bilayer of MoSSe (S-Mo-Se from the bottom) on MoSSe (Se-Mo-S from the bottom) in AbA BaB stacking, sites lettered from the bottom, anions in capitals by optB86b-vdW (remark: not checked against measurements; sensitive to the choice of valence shells) -> interlayer spacing between the facing atomic planes 3.039 Å
organosilicate glass (SiCOH) with one methyl group to three Si (modelled as Si30C10O55H30), one Kr atom, at one cell's lowest site, centred 2.65 Å from the nearest atom of the undisturbed glass, closest contact Kr to H 2.87 Å, at rest by r²SCAN+rVV10 (remark: the glass is a bond-switching model) -> Bader charge of Kr 0.01 e, largest displacement of an atom of the glass 0.28 Å, strain energy of the glass 0.01 eV